Simulation summary

At the ωB97M-V/SMD//B3LYP-D4 level, the third transition state in the aqueous cleavage of the Si-O bond of Si(OSiH3)3-OH (a cluster model of SiO2) by HF with H3PO4 (3 further explicit waters, etchant at 1 mol/L, its parts already together, associative path; at this point: 2 H transfers) shows a WBI(Si–O_leaving) of 0.66, an intrinsic atomic orbital (IAO) charge on the Si center of 1.90 e and an IAO partial charge of the leaving oxygen atom of -0.84 e. At the ωB97M-V/SMD//B3LYP-D4 level, the second intermediate in the aqueous cleavage of the Si-O bond of Si(OH)2F-OSiH3 (a cluster model of SiO2) by water (helped by acetic acid) (3 further explicit waters, etchant at 1 mol/L, associative path; at this point: adduct) shows a WBI(Si–O_leaving) of 0.67, an intrinsic atomic orbital (IAO) charge on the Si center of 1.91 e and an IAO partial charge of the leaving oxygen atom of -1.02 e. According to ωB97M-V/SMD//B3LYP-D4, the second transition state in the aqueous cleavage of the Si-O bond of Si(OH)3-OB(OH)3⁻ (a cluster model of borosilicate glass) by HF2⁻ (3 further explicit waters, etchant at 1 mol/L, associative path; at this point: Si-O breaks and 2 H transfers) (remark: continuum solvation is poor at so high a charge) has a WBI(Si–O_leaving) of 0.44, an intrinsic atomic orbital (IAO) charge on the Si center of 1.90 e and an IAO partial charge of the leaving oxygen atom of -0.81 e. At the ωB97M-V/SMD//B3LYP-D4 level, the fourth transition state in the aqueous cleavage of the Si-O bond of SiF3-OPO(OH)2 (a cluster model of phosphosilicate glass) by F⁻ (3 further explicit waters, etchant at 1 mol/L, associative path; at this point: Si-O breaks and 2 H transfers) shows a WBI(Si–O_leaving) of 0.19, an intrinsic atomic orbital (IAO) charge on the Si center of 2.00 e and an IAO partial charge of the leaving oxygen atom of -0.90 e. According to ωB97M-V/SMD//B3LYP-D4, the aqueous Si–O cleavage intermediate of Si(OSiH3)3-OSiH3 (cluster model for SiO2) with OH⁻ as the attacking species (3 further explicit waters, etchant at 1 mol/L, associative path; at this point: adduct) has a WBI(Si–O_leaving) of 0.62, an intrinsic atomic orbital (IAO) charge on the Si center of 1.84 e and an IAO partial charge of the leaving oxygen atom of -1.00 e. According to ωB97M-V/SMD//B3LYP-D4, the first transition state in the aqueous cleavage of the Si-O bond of Si(OSiH3)2(OH)-OSiH3 (a cluster model of SiO2) by acid hydrolysis with H3O⁺ (3 further explicit waters, etchant at 1 mol/L, associative path; at this point: Si-O forms) has a WBI(Si–O_leaving) of 0.65, an intrinsic atomic orbital (IAO) charge on the Si center of 1.90 e, an IAO partial charge of the leaving oxygen atom of -1.03 e and a Wiberg bond order of the Si–O bond being formed of 0.22. At the ωB97M-V/SMD//B3LYP-D4 level, the second transition state in the aqueous cleavage of the Si-O bond of Si(OH)2-O in the ring Si(OH)2O(SiH2O)2 (a cluster model of strained SiO2) by HF (3 further explicit waters, etchant at 1 mol/L, associative path; at this point: Si-O breaks and H transfer) shows a WBI(Si–O_leaving) of 0.38, an intrinsic atomic orbital (IAO) charge on the Si center of 1.92 e and an IAO partial charge of the leaving oxygen atom of -0.93 e. According to ωB97M-V/SMD//B3LYP-D4, the first transition state in the aqueous cleavage of the Si-O bond of Si(CH3)(OH)2-OSiH3 (a cluster model of a low-k organosilicate) by HF (3 further explicit waters, etchant at 1 mol/L, associative path; at this point: Si-F forms and H transfer) has a WBI(Si–O_leaving) of 0.62, an intrinsic atomic orbital (IAO) charge on the Si center of 1.81 e, an IAO partial charge of the leaving oxygen atom of -1.04 e and a Wiberg bond order of the Si–F bond being formed of 0.23. According to ωB97M-V/SMD//B3LYP-D4, the intermediate in the aqueous cleavage of the Si-O bond of Si(OH)3-OSi(OH)3 (a cluster model of SiO2) by HO2⁻ (keeping its O-O bond) (3 further explicit waters, etchant at 1 mol/L, associative path; at this point: adduct) has a WBI(Si–O_leaving) of 0.63, an intrinsic atomic orbital (IAO) charge on the Si center of 1.86 e and an IAO partial charge of the leaving oxygen atom of -1.02 e. At the ωB97M-V/SMD//B3LYP-D4 level, the first transition state in the aqueous cleavage of the Si-O bond of Si(CH3)2(OH)-OSiH3 (a cluster model of a low-k organosilicate) by OH⁻ (3 further explicit waters, etchant at 1 mol/L, associative path; at this point: Si-O forms) shows a WBI(Si–O_leaving) of 0.62, an intrinsic atomic orbital (IAO) charge on the Si center of 1.69 e, an IAO partial charge of the leaving oxygen atom of -1.03 e and a Wiberg bond order of the Si–O bond being formed of 0.17. At the ωB97M-V/SMD//B3LYP-D4 level, the fourth transition state in the aqueous cleavage of the Si-O bond of SiF3-OSi(OH)2F (a cluster model of SiO2) by OH⁻ (3 further explicit waters, etchant at 1 mol/L, associative path; at this point: Si-O breaks and 3 H transfers) shows a WBI(Si–O_leaving) of 0.43, an intrinsic atomic orbital (IAO) charge on the Si center of 1.92 e and an IAO partial charge of the leaving oxygen atom of -1.00 e. According to ωB97M-V/SMD//B3LYP-D4, the second TS in the Si-O bond-breaking reaction of the SiO2 model cluster Si(OSiH3)3-OH with H2PO4⁻(aq) (3 further explicit waters, etchant at 1 mol/L, associative path; at this point: Si-O breaks and H transfer) has a WBI(Si–O_leaving) of 0.45, an intrinsic atomic orbital (IAO) charge on the Si center of 1.86 e and an IAO partial charge of the leaving oxygen atom of -0.77 e. According to ωB97M-V/SMD//B3LYP-D4, the third intermediate in the aqueous cleavage of the Si-O bond of SiF3-OGe(OH)3 (a cluster model of SiGe's oxide) by water (3 further explicit waters, in pure water, associative path; at this point: adduct) has a WBI(Si–O_leaving) of 0.44, an intrinsic atomic orbital (IAO) charge on the Si center of 2.04 e and an IAO partial charge of the leaving oxygen atom of -0.82 e. At the ωB97M-V/SMD//B3LYP-D4 level, the first transition structure for hydrolytic Si–O bond scission aided by H3PO4 in Si(OH)F2-OSiH3 (a molecular model of SiO2) in aqueous medium (3 further explicit waters, etchant at 1 mol/L, associative path; at this point: Si-O forms) shows a WBI(Si–O_leaving) of 0.68, an intrinsic atomic orbital (IAO) charge on the Si center of 2.00 e, an IAO partial charge of the leaving oxygen atom of -1.01 e and a Wiberg bond order of the Si–O bond being formed of 0.24. At the ωB97M-V/SMD//B3LYP-D4 level, the first intermediate in HF-induced Si–O bond rupture in water for a Si(OSiH3)F2–OSiH3 cluster representing SiO2 (6 further explicit waters, etchant at 1 mol/L, associative path; at this point: adduct) shows a WBI(Si–O_leaving) of 0.67, an intrinsic atomic orbital (IAO) charge on the Si center of 1.99 e and an IAO partial charge of the leaving oxygen atom of -1.01 e. At the ωB97M-V/SMD//B3LYP-D4 level, the first intermediate in the aqueous cleavage of the Si-O bond of SiF2-O in the ring SiF2O(SiH2O) (a cluster model of strained SiO2) by HF (3 further explicit waters, etchant at 1 mol/L, associative path; at this point: adduct) shows a WBI(Si–O_leaving) of 0.44, an intrinsic atomic orbital (IAO) charge on the Si center of 1.98 e and an IAO partial charge of the leaving oxygen atom of -0.97 e.